Within ωB97M-V without VV10//ωB97X-D3(BJ), gaseous MnI (name: manganese monoiodide) (remark: not checked against measurements) is found to have an average static electronic dipole polarizability of 12.5 Å3.

gaseous IrCp(NH3) (name: ammine(cyclopentadienyl)iridium) was studied in ωB97M-V without VV10//ωB97X-D3(BJ) (remark: not checked against measurements), where its average static electronic dipole polarizability equals 16.1 Å3.

gaseous WCp2H2 (name: bis(cyclopentadienyl)dihydridotungsten) was studied in ωB97M-V without VV10//ωB97X-D3(BJ) (remark: not checked against measurements), where its average static electronic dipole polarizability equals 20.7 Å3.

gaseous Ru(MeCp)(NH2) (name: amido(methylcyclopentadienyl)ruthenium) was studied in ωB97M-V without VV10//ωB97X-D3(BJ) (remark: not checked against measurements), where its average static electronic dipole polarizability equals 16.2 Å3.

gaseous Al(tBu)Cl2 (name: (tert-butyl)dichloroaluminium) was studied in ωB97M-V without VV10//ωB97X-D3(BJ) (remark: not checked against measurements), where its average static electronic dipole polarizability equals 15.2 Å3.

Within ωB97M-V without VV10//ωB97X-D3(BJ), gaseous SiI(OMe) (name: iodo(methoxo)silicon) (remark: not checked against measurements) is found to have an average static electronic dipole polarizability of 12.5 Å3.

gaseous NiF(OH) (name: fluoro(hydroxo)nickel) was studied in ωB97M-V without VV10//ωB97X-D3(BJ) (remark: not checked against measurements), where its average static electronic dipole polarizability equals 4.35 Å3.

Within ωB97M-V without VV10//ωB97X-D3(BJ), gaseous Cu(PMe3) (name: (trimethylphosphine)copper) (remark: not checked against measurements) is found to have an average static electronic dipole polarizability of 19.3 Å3.

Within ωB97M-V without VV10//ωB97X-D3(BJ), gaseous CuCp(PH3) (name: (cyclopentadienyl)(phosphine)copper) (remark: not checked against measurements) is found to have an average static electronic dipole polarizability of 16.0 Å3.

Within ωB97M-V without VV10//ωB97X-D3(BJ), gaseous GaMe(nBu) (name: butyl(methyl)gallium) (remark: not checked against measurements) is found to have an average static electronic dipole polarizability of 15.3 Å3.

Within ωB97M-V without VV10//ωB97X-D3(BJ), gaseous TaH2Cl (name: chlorodihydridotantalum) (remark: not checked against measurements) is found to have an average static electronic dipole polarizability of 9.52 Å3.

gaseous AlMe(nBu) (name: butyl(methyl)aluminium) was studied in ωB97M-V without VV10//ωB97X-D3(BJ) (remark: not checked against measurements), where its average static electronic dipole polarizability equals 15.8 Å3.

gaseous HfMe(OMe) (name: methoxo(methyl)hafnium) was studied in ωB97M-V without VV10//ωB97X-D3(BJ) (remark: not checked against measurements), where its average static electronic dipole polarizability equals 16.1 Å3.

Within ωB97M-V without VV10//ωB97X-D3(BJ), gaseous P(OEt)3 (name: triethoxyphosphine) (remark: not checked against measurements) is found to have an average static electronic dipole polarizability of 17.1 Å3.

gaseous SnMe3(O2CH) (name: (formato)trimethyltin) was studied in ωB97M-V without VV10//ωB97X-D3(BJ) (remark: not checked against measurements), where its average static electronic dipole polarizability equals 14.1 Å3.

Within ωB97M-V without VV10//ωB97X-D3(BJ), gaseous InMe(NMe2) (name: (dimethylamido)(methyl)indium) (remark: not checked against measurements) is found to have an average static electronic dipole polarizability of 14.6 Å3.

Within ωB97M-V without VV10//ωB97X-D3(BJ), gaseous B(CF3)Cl2 (name: dichloro(trifluoromethyl)borane) (remark: not checked against measurements) is found to have an average static electronic dipole polarizability of 8.39 Å3.

Within ωB97M-V without VV10//ωB97X-D3(BJ), gaseous FeCl (name: iron monochloride) (remark: not checked against measurements; a ground state's spin is unsure) is found to have an average static electronic dipole polarizability of 8.48 Å3.

Within ωB97M-V without VV10//ωB97X-D3(BJ), gaseous MoO2Cl2(py) (name: dichlorodioxo(pyridine)molybdenum) (remark: not checked against measurements) is found to have an average static electronic dipole polarizability of 20.7 Å3.

Within ωB97M-V without VV10//ωB97X-D3(BJ), gaseous Ge(CF3) (name: (trifluoromethyl)germanium) (remark: not checked against measurements) is found to have an average static electronic dipole polarizability of 7.52 Å3.

gaseous WClBr (name: bromochlorotungsten) was studied in ωB97M-V without VV10//ωB97X-D3(BJ) (remark: not checked against measurements; a ground state's spin is unsure), where its average static electronic dipole polarizability equals 12.1 Å3.

Within ωB97M-V without VV10//ωB97X-D3(BJ), gaseous Hf(NH3) (name: amminehafnium) (remark: not checked against measurements) is found to have an average static electronic dipole polarizability of 20.2 Å3.

gaseous CF3 (name: trifluoromethyl radical) was studied in ωB97M-V without VV10//ωB97X-D3(BJ) (remark: not checked against measurements), where its average static electronic dipole polarizability equals 2.71 Å3.

gaseous CrH2 (name: chromium dihydride) was studied in ωB97M-V without VV10//ωB97X-D3(BJ) (remark: not checked against measurements), where its average static electronic dipole polarizability equals 6.67 Å3.